Simulation summary

compound; case; method; remark; result
H_i near the a-HfO2/a-SiO2 interface; d = 3.4 Å from interface 1 into a-SiO2, bonding: 1 O (q = +1), 1 Si (q = -1); HSE06 hybrid DFT; "one site in one model; this method missed its lab check"; effective correlation energy U (charge 0) -3.24 eV
Si vacancy near the interface of a Hf0.5Zr0.5O2/SiO2 stack on Si(001); in Si, 1.7 Å from interface 1 (upper Si(001) face in contact with SiO2), site coordinated by 4 Si; HSE06 hybrid DFT; "one site in one model; a nearby site is lower; a lower state of another sort isn't counted; the defect moves or rebonds away from this site; includes a wider rearrangement of the stack; this method missed its lab check"; "effective correlation energy U (charge +1) -0.11 eV; effective correlation energy U (charge 0) 1.48 eV"
O_i near the a-Al2O3/a-InGaZn4O7 interface; depth of 0.1 Å in amorphous Al2O3 from interface 1, 2 O neighbor(s) in charge state +2, 2 Al and 3 Zn neighbor(s) in charge state -2; r2SCAN meta-GGA; "one site in one model; includes a wider rearrangement of the stack; the defect moves or rebonds away from this site; not converged with the cell's size; the same calculation in HSE06 missed its lab check"; effective correlation energy U (charge -1) 0.64 eV
an As vacancy near the interface of pseudomorphic In0.5Al0.5As on In0.5Ga0.5As(001); 9.5 Å into the In0.5Ga0.5As from interface 2, at a site bonded to 2 Ga + 2 In; HSE06 hybrid DFT; "one site in one model; not converged with the cell's size; this method missed its lab check"; "effective correlation energy U (charge 0) -0.09 eV; effective correlation energy U (charge -1) 0.48 eV"